{"formula": "Sc substituting for Cu at the Σ5 (210)[001] symmetric tilt grain boundary in fcc Cu", "case": "one Sc atom per 0.14 nm² of boundary, pulled along its normal at 0 K with the lateral lattice held, 30-site bicrystal 3.6 Å across at its narrowest with boundaries 12 Å apart, strain counted from the clean bicrystal's length, tension positive", "xc": "RPBE", "stress along the loading direction at 0% strain [GPa]": -2.0, "stress along the loading direction at 3% strain [GPa]": 2.8, "stress along the loading direction at 6% strain [GPa]": 6.8, "stress along the loading direction at 9% strain [GPa]": 8.5}
{"formula": "am-Al2O3 with a surface F concentration of 7.2 at./nm²", "case": "Si atom (bonded to H and 3 Cl) of intact adsorbed SiHCl3, surface coverage 0.90 nm⁻²", "xc": "HSE06 ΔSCF on r2SCAN+rVV10 geometries", "remark": "its lab check passed, but had no case like this; one small patch, and a learned potential made the glass; the surface is metastable, as it has a lower form; at best metastable, as a reacted form is lower", "Si 2p3/2 core-level binding energy (CLBE, from the surface's pre-adsorption vacuum level, aligned to one measured peak) [eV]": 109.73}
{"formula": "H_i defect in amorphous In-Mg oxide, cation ratio In:Mg = 5:1", "case": "site average", "xc": "DFT-r2SCAN", "remark": "a learned potential made the glass; not checked against measurements", "minimum one-hop energy barrier, proton to another O atom, q = +1 [eV]": 0.59}
{"formula": "gaseous AsMe2(NEt2)⁺", "case": "doublet, cation of: (diethylamino)dimethylarsine", "xc": "ωB97X-D3(BJ)", "Hirshfeld atomic charge of As [e]": 0.41, "charge per CH3 ligand (Hirshfeld) [e]": 0.09, "Hirshfeld fragment charge q(NEt2) [e]": 0.40, "Hirshfeld spin density on As": 0.29, "Hirshfeld fragment spin population per methyl ligand": 0.06, "Hirshfeld spin population of the diethylamido group": 0.59}
{"formula": "the reaction MoF5(g) + 39/4 SiH2Cl2(g) → MoSi2(s) + 5/4 SiF4(g) + 13/2 SiHCl3(g) + 13/2 H2(g)", "xc": "r2SCAN+rVV10//rev-vdW-DF2", "remark": "this method missed its lab check, putting depositions too far uphill", "electronic energy of reaction [eV]": -8.18, "reaction free energy ΔG(T = 200 °C, pi = 1 bar for each gas) [eV]": -9.35, "reaction free energy ΔG(T = 300 °C, pi = 1 bar for each gas) [eV]": -9.54, "reaction free energy ΔG(T = 400 °C, pi = 1 bar for each gas) [eV]": -9.75}
{"formula": "bare Si(100), with buckled dimers (p(2×2))", "case": "band of the umbrella of CH3 bonded to N (mixed with the antisymmetric deformation of CH3 bonded to N; 6 modes per cell) at the reacting site after the step HfCp(NMe2)3 → Hf(C5H5)(NMe2)2* + NMe2*, 1.2 nm² cell", "xc": "DFT-PBEsol", "remark": "not checked against measurements; the product may have lower forms; rough, from few k-points", "infrared intensity per cell, sum of the two in-plane polarizations [km/mol]": 170}
{"formula": "gallium mononitride", "case": "Os(Ga) defect, charge +2, spin 1/2, about Cs symmetry, nucleus: Ga with 4 N at 1.91 to 2.05 Å, 3.21 Å from the atom with the most spin, mean of 2 alike", "xc": "DD-PBE0 on HSE06 geometries", "remark": "the isotropic part lacks core polarization", "gallium-69 contact hyperfine constant [MHz]": 44.6, "⁶⁹Ga anisotropic hyperfine parameter b (A∥ = a + 2b) [MHz]": 6.44}
{"formula": "aluminium nitride", "case": "nearest-neighbor Sc(Al)–V(N) pair, charge -1, spin 1, about Cs symmetry, nucleus: Al with 3 N at 1.92 to 1.94 Å, 2.87 Å from the atom with the most spin, mean of 2 alike", "xc": "r2SCAN on HSE06 geometries", "aluminum-27 nuclear quadrupole coupling eQV_zz/h [MHz]": -3.34, "atomic spin population (Voronoi partitioning) [electrons]": 0.238}
{"formula": "bilayer of H-MoSTe (S-Mo-Te from the bottom) in AbA AbA stacking", "case": "sites labeled bottom to top, uppercase for anions and lowercase for cations", "xc": "rev-vdW-DF2", "remark": "not checked against measurements; rough, as the gap is nearly or fully closed; sensitive to the choice of valence shells", "total energy minus that of the AbA BcB stacking sequence [meV per unit cell]": 90.91, "interlayer distance between facing atomic planes [Å]": 3.823}
{"formula": "amorphous 5:1:3 indium-gallium-zinc oxide", "case": "In atom (bonded to 6 O at 2.02 to 2.55 Å), sample 5, generated by quenching, no defect introduced", "xc": "r2SCAN with semicore states", "remark": "such values missed their lab check, which had only other elements; a learned potential made the glass", "¹¹⁵In quadrupolar coupling constant C_Q [MHz]": -221}
{"formula": "S-site-doped 2H-WS2 (P63/mmc) with an atomic ratio Ge/(S + Ge) of 2.08% (7.7×10²⁰ cm⁻³)", "case": "bulk layered crystal, periodic neutral dopants, undoped r2SCAN+rVV10 lattice, site symmetry 3m", "xc": "r2SCAN+rVV10", "remark": "not checked against measurements; another form is close in energy, and other methods may prefer it", "eigenstrain perpendicular to the c axis [%]": -0.094, "doping-induced linear strain coefficient β (ε = βN) [Å^3]": 1.47, "calculated bandgap shift caused solely by the dopants' lattice strain [eV]": 0.029}
{"formula": "monoclinic P21/c Hf0.75Zr0.25O2 doped with 6.25% Ge on the cation sites", "case": "zero stress, one Hf23Zr7Ge2O64 special quasirandom structure (SQS)", "xc": "r2SCAN+rVV10", "average Bader charge of Ge [e]": 2.52, "average Bader charge of Hf [e]": 2.72, "average Bader charge of Zr [e]": 2.69, "average Bader charge of O [e]": -1.35}
{"formula": "bond-breaking step CH3CH(CH3)OH* → CH3CH(CH2)OH* + hydrogen adatom on molybdenum (110) with a preadsorbed PF3 density of 3.6 nm⁻²", "case": "supercell area of 1.12 nm²", "xc": "rev-vdW-DF2", "remark": "this method missed its lab check on clean surfaces' barriers; any barrier to entering the layer is left out", "transition-state energy relative to the gas-phase reactant [eV]": -0.77}
{"formula": "hexagonal titanium", "sg": "P63/mmc, hexagonal", "xc": "PBEsol on rescaled r2SCAN geometries", "remark": "not checked against measurements", "bulk ballistic conductance per unit area along [10-10] at 300 K [×10¹⁵ S/m²]": 0.630}
{"formula": "monoclinic hafnium(IV) oxide", "case": "nearest-neighbor Nb(Hf)–S(O) pair, charge -1, spin 1, on the O site with 3 Hf at a mean 2.08 Å, about C1 symmetry, nucleus: Hf with 7 O at 2.05 to 2.26 Å, 3.31 Å from the atom with the most spin", "xc": "DD-PBE0 on HSE06 geometries", "remark": "hardly checked against measurements for such a metal; the isotropic part lacks core polarization", "¹⁷⁷Hf Fermi contact hyperfine interaction [MHz]": 4.94, "axial part (A∥ − A_iso)/2 of the ¹⁷⁷Hf hyperfine tensor [MHz]": -0.11}
{"formula": "bare monoclinic ZrO2(-111)", "case": "surface Zr atom (bonded to 6 O, and to N of the adsorbate; 0.9 Å below the adsorbate-free surface's top heavy atom) beside intact adsorbed trisilylamine, coverage 0.75 per nm²", "xc": "PBEsol ΔSCF on r2SCAN+rVV10 geometries", "remark": "its lab check passed, but had no case like this; its calibration, in a metal, may not carry over; at best metastable, as a reacted form is lower; less sure for a transition metal in a compound", "Zr 3d5/2 core-level binding energy (CLBE, from the surface's pre-adsorption vacuum level, aligned to one measured peak) [eV]": 186.33}
{"formula": "HCN on Al/Co-terminated CoAl(110) with 3.3 preadsorbed AlCl per nm²", "case": "supercell area of 0.91 nm²", "xc": "rev-vdW-DF2", "remark": "this method missed its lab check on clean surfaces", "adsorption energy E_ads (negative = bound) [eV]": -2.54, "change in E_ads with respect to the pristine surface (positive = less strongly bound) [eV]": -0.25}
{"formula": "α-cristobalite SiO2(101) with 4.9 single silanols per nm²", "case": "band of the O-H stretch of OH bonded to Ru and Si (one mode per cell) at the reacting site before the step O-Ru(EtCp)* + N2H4 → O-Ru(NHNH2)* + EtCpH (earlier: Ru(EtCp)(dmpd) binds at O-H and loses dmpd as Hdmpd; dmpd = 2,4-dimethylpentadienyl), 1.6 nm² cell", "xc": "rev-vdW-DF2", "remark": "not checked against measurements", "integrated IR absorption intensity per cell, polarised along the surface normal [km/mol]": 5.9}
{"formula": "the gas-phase protolysis Sn(CH3)3Cl + HCl → Sn(CH3)2Cl2 + CH4", "xc": "transition-state theory with Eckart tunneling on r2SCAN-D4//ωB97X-D3(BJ)", "remark": "the same calculation in ωB97M-V missed its lab check on rates", "log₁₀ of the rate coefficient in cm³ molecule⁻¹ s⁻¹ at 100 °C in the high-pressure limit": -21.8, "log₁₀ of the rate coefficient in cm³ molecule⁻¹ s⁻¹ at 200 °C in the high-pressure limit": -20.0, "log₁₀ of the rate coefficient in cm³ molecule⁻¹ s⁻¹ at 300 °C in the high-pressure limit": -18.8, "log₁₀ of the rate coefficient in cm³ molecule⁻¹ s⁻¹ at 400 °C in the high-pressure limit": -17.9}
{"formula": "lanthanum and tungsten co-doped Hf0.5Zr0.5O2, antipolar orthorhombic phase (Pbca), at 12.5% and 6.25% of cation sites, respectively", "case": "zero stress, one Hf13Zr13La4W2O64 special quasirandom structure (SQS)", "xc": "DFT-PBEsol", "remark": "not checked against measurements", "calculated energy gap (counting any defect levels) [eV]": 2.41}
{"formula": "polar orthorhombic (Pca21) Hf0.5Zr0.5O2 with Al on 6.25% of the cation sites and H on 3.12% of the anion sites", "case": "stress-free, one quasi-random Hf15Zr15Al2O62H2 cell", "xc": "DFT (LDA)", "remark": "not checked against measurements", "Hill-averaged bulk modulus [GPa]": 222, "GH [GPa]": 104}
{"formula": "trigonal Ni2Al3", "sg": "P-3m1, trigonal", "case": "interstitial Ar (Ar(i)) diffusion", "xc": "RPBE on rescaled r2SCAN geometries", "remark": "not checked against measurements; reaching this path from the most stable site may cost more", "migration barrier for 3D diffusion without ZPE correction [eV]": 2.78, "3D diffusion barrier with r2SCAN zero-point correction [eV]": 2.77}
{"formula": "bixbyite diindium trioxide", "case": "nearest-neighbor F(O)–V(In) pair, In sublattice position coordinated by 6 O atoms, mean separation 2.19 Å, total spin magnetization 2 μB (charge state +2), 1 μB (charge state +1)", "xc": "HISS", "remark": "the same atoms are lower as another defect; such values missed their lab check", "classical (Franck-Condon) emission energy for radiative electron capture at charge +2 [eV]": 1.16}
{"formula": "clean InP(110)", "case": "reaction WF6 → WF5* + F* (dissociative adsorption), 1.47 nm² supercell", "xc": "transition-state theory on r2SCAN+rVV10", "remark": "this method missed its lab check on barriers", "common logarithm of the rate constant in s⁻¹ for the adsorbed reactant to cross the barrier at 300 °C": 5.3, "common logarithm of the rate constant in s⁻¹ for the adsorbed reactant to cross the barrier at 400 °C": 6.4}